When a (001)-oriented surface of NbTi2CN2 in I4/mmm, No. 139 (12.8 Å film) is calculated with r2SCAN+D3(BJ)-ATM, the DOS within ~0.2 eV of EF is 0.323 states/eV per atom.
When a (10-10)-oriented surface of Sn3Pd2RhY3 in P-62m, No. 189 (19.5 Å film) is calculated with GGA-PBEsol, the DOS within ~0.2 eV of EF is 0.547 states/eV per atom.